Formula  Case  Functional  Remark  Result
aminated m-HfO2(001) surface with bridging NH2 and bridging OH coverages of 3.8 and 3.8 nm⁻², respectively  O atom (in C7H5CoO2; bonded to C, and to 2 Hf of the surface) of reacted CoCp(CO)2 (turned into C7H7CoNO2 (with NH2 from the slab, on Hf)), coverage 0.95 per nm²  PBEsol ΔSCF on r²SCAN+rVV10 geometries  not checked against measurements; the surface is metastable, as it has a lower form; other products may be lower; less sure, as electrons probably drifted into a level that the hole pulls down  core-level O 1s binding-energy shift (relative to O bonded to C in gaseous CoCp(CO)2) -2.68 eV
zircon-type HfSiO4  silicon on the hafnium site next to titanium replacing hafnium, charge 0, atom: O with 2 Si at 1.65 to 1.72 Å and 1 Ti at 2.69 Å, 1.7 Å from the defect  PBEsol ΔSCF on r²SCAN geometries  such values missed their lab check  change in oxygen 1s binding energy from its perfect-crystal value 0.35 eV